Calculated properties

According to r2SCAN+rVV10, Cu2CrSe4 (I-42m) has a cell parameter a of 5.379 Å and a c of 10.55 Å. At the r2SCAN meta-GGA level, an As-on-In substitution in alpha-copper indium diselenide (25% As doping) shows a cell parameter a of 5.817 Å, a c of 11.60 Å, an avg. dopant–NN distance (4 neighbors) of 2.637 Å and a ΔV_atom/V_atom of -0.107 %. According to HSE06 hybrid DFT, Cd2SnSe4 (Fmm2) has a cell parameter a of 8.692 Å, a b-axis length of 8.694 Å, a c of 11.26 Å, a density ρ of 5.146 g cm⁻³, a mean NN distance of 2.575 Å and a mean bond length at the Se site for 3-fold coordination of 2.625 Å. At the r2SCAN+D3(BJ) level, an Ir-on-Cu substitution in copper(I) dicyanamide (Cmcm) (16.7% Ir doping) shows a cell parameter a of 3.349 Å, a b-axis length of 5.719 Å, a c of 15.98 Å, an avg. dopant–NN distance (2 neighbors) of 1.908 Å and a ΔV_atom/V_atom of -0.803 %. At the r2SCAN meta-GGA level, a Cd-on-Hf substitution (14-fold site) in Hf3AlN (Cmcm) (1/18 substitution) shows a cell parameter a of 3.277 Å, a b-axis length of 11.37 Å, a c of 8.973 Å, an avg. dopant–NN distance (2 neighbors) of 2.447 Å and a ΔV_atom/V_atom of 0.573 %. At the DFT (PBEsol) level, a Cd-on-Zn substitution (site 2 of 2) in MgSnZn2O4 (Cm) (1/8 substitution) shows a cell parameter a of 11.90 Å, a b-axis length of 3.377 Å, a c of 5.629 Å, an avg. dopant–NN distance (4 neighbors) of 2.242 Å and a ΔV_atom/V_atom of 1.071 %. According to r2SCAN meta-GGA, Cr8Rh (I4/mmm) has a cell parameter a of 8.594 Å, a c of 2.849 Å, a density ρ of 8.190 g cm⁻³, a mean NN distance of 2.397 Å and a smallest interatomic separation of 2.298 Å. According to r2SCAN+D3(BJ), Bi3SbSeTe5 (R3m) has a cell parameter a of 4.322 Å and a c of 61.78 Å.